Computed values

1. Hg2GeSiAs4 (I-4), +2% uniaxial strain along [001], other dimensions held: r2SCAN (remark: without LO-TO splitting) maximum zone-center phonon frequency (no LO-TO splitting) 354 1/cm
2. Sn4SSe7 (P3m1): r2SCAN+D3(BJ) lowest Γ-point phonon frequency excluding acoustic modes (imaginary reported as negative) 15.43 1/cm
3. chalcopyrite-type ZnSiP2, +1.6% uniaxial strain along [100]: HSE06 computed VBM–CBM gap 1.96 eV [measured: unstrained ZnSiP2 (chalcopyrite, I-42d): band gap = 2.07 eV]
4. Si5GeP8 (Cc): r2SCAN CBM effective mass 0.44 m_0
5. HfZrO4 (Cmmm), at 3 GPa: revM06 computed VBM–CBM gap 7.45 eV
6. PdSnF6 (R-3m): PET-MAD-S 1.6 (machine-learned potential) E_f -1.82 eV per atom
7. CaIr2SiGe (I4mm): WC density of states within about 0.2 eV of the Fermi energy 0.275 states/eV per atom
8. In5AsSb4 (Cm): PBEsol lowest Γ-point phonon frequency excluding acoustic modes (imaginary reported as negative) 36.11 1/cm
9. Ge9C (R3m): HISS density of states within about 0.2 eV of the Fermi energy 0.038 states/eV per atom
10. LiGeP (R3m): r2SCAN CBM effective mass 0.30 m_0
11. Ti2VGe2Si4 (C222): PBEsol K_0 154 GPa
12. BaBe2Sb2 (I4/mmm): PBEsol density of states within about 0.2 eV of the Fermi energy 0.105 states/eV per atom
13. ZnAlAsO (Pca21): r2SCAN+D3(BJ) reciprocal of the direction-averaged inverse hole effective mass 0.666 m_0
14. WMoRhPt (Pmmm): MACE-MPA-0 (machine-learned potential) lowest Γ-point phonon frequency excluding acoustic modes (imaginary reported as negative) 91.76 1/cm
15. AgIn2AlF6 (Fm-3m): PBEsol lowest Γ-point phonon frequency excluding acoustic modes (imaginary reported as negative) -61.98 1/cm, mean electronic dielectric constant ε_∞ 3.721, polarization-averaged long-wavelength refractive index 1.929, birefringence Δn (n_e − n_o) 0.000
16. Ga4AlSb5 (Imm2): r2SCAN lattice constant a 4.355 angstrom, length of lattice vector b 21.71 angstrom, length of lattice vector c 6.127 angstrom, theoretical density 5.243 g/cm3, average nearest-neighbor distance ⟨d_NN⟩ 2.656 angstrom, shortest Sb nearest-neighbour distance 2.655 angstrom
17. BaSrMg2SeS3 (Pmm2): r2SCAN+D3(BJ) reciprocal of the direction-averaged inverse hole effective mass 0.601 m_0, highest phonon frequency at q = 0 for the cell used in the calculation 358.0 1/cm
18. RhCo7 (Fm-3m): PBEsol net spin moment 1.53 Bohr magnetons per atom
19. Sb4O2S2TeSe (Cm): HSE06+D3(BJ) computed VBM–CBM gap 0.97 eV
20. Ag4SrP2 (R-3m): r2SCAN E_f -0.34 eV per atom
21. Mg3MoP4 (Pmn21), -1% uniaxial strain along [100]: TM volume per atom 23.2 Å³ per atom
22. WMo2 (Cmcm): SCAN density of states within about 0.2 eV of the Fermi energy 0.498 states/eV per atom
23. In2SiGeO7 (Imma): HSE06 computed VBM–CBM gap 3.31 eV
24. VPd (P2/m): HSE06 K_0 221 GPa